DFT results

GGA-PBEsol predicts that CsAgCaTe2 [I-4m2] (remark: doubtful: two programs disagree under PBEsol) has a Poisson's ratio (Hill) of 0.272, a transverse sound velocity v$_t$ of the polycrystalline aggregate of 1.430 km s⁻¹ and a θ$_D$ from the mean sound velocity of 144.4 K. HSE gives HfZrIr4Ga2 [Cmmm] an isotropic aggregate V$_P$ of 4.912 km s⁻¹, a transverse sound velocity v$_t$ of the polycrystalline aggregate of 2.606 km s⁻¹ and a θ$_D$ from the mean sound velocity of 347.0 K. DFT-LDA predicts that WMo$_2$S$_5$Te [Cm] has a calculated minimum direct band gap of 1.418 eV. DFT-LDA predicts that Cs2CdCl3I [I4mm] (on the lattice of Cs2PbCl3I) has a calculated minimum direct band gap of 2.620 eV. HSE gives YGaH$_6$ [R-3m] a cell volume per atom of 8.6 Å^3/atom. DFT-LDA gives Ti2PtNiAl2 [P-6m2] a cell volume per atom of 13.9 Å^3/atom. EAM (force field) gives MgFePt$_2$ [P4/mmm] ((001) in-plane biaxial strain of +1%, no out-of-plane cell relaxation) (remark: doubtful: it relaxed to a cell whose proportions differ from the given one's by over 8%) an energy relative to the unstrained structure of 2.535 meV atom⁻¹ and a mean in-plane stress (negative in compression) of 2.563 GPa. WC gives VRh$_2$Ir [Ama2] a DOS near E$_F$ (about ±0.2 eV) of 0.547 states/eV per atom. HSE gives TiIrP [F-43m] (P = 2 GPa) a calculated minimum direct band gap of 2.350 eV. HSE gives InGa$_2$P$_2$Bi [Cm] a calculated minimum direct band gap of 0.297 eV and a hole effective mass m$_h$* harmonically averaged over directions of 0.058 m_e. HSE predicts that ScTi$_2$Al$_4$ [I4/mmm] (remark: without LO-TO splitting) has an ω$_{max}$(Γ) of 397 1/cm. GGA-PBEsol predicts that lithium niobate-type magnesium titanium trioxide (uniaxial strain ε = +1% along [11-20]) has a calculated minimum direct band gap of 3.635 eV. When unstrained MgTiO3 (R-3) is measured, the band gap is 3.7 eV (298 K). DFT-LDA predicts that Ca$_4$PdPtAu$_2$P$_4$ [Imm2] (remark: doubtful) has a DOS near E$_F$ (about ±0.4 eV) of 0.301 states/eV per atom. LDA+U predicts that Mg$_3$MnSe$_2$Te$_2$ [R3m] (remark: not the ground state) has a magnetic moment of 0.62 μB per atom. r²SCAN gives Pd$_2$Ag$_2$Al [I4/mmm] (+3% [100]/[001] shear strain) (remark: without LO-TO splitting) an ω$_{max}$(Γ) of 334 1/cm. r²SCAN predicts that NaZnP [P-6m2] (remark: doubtful) has a conduction-band effective mass of 0.41 m_e.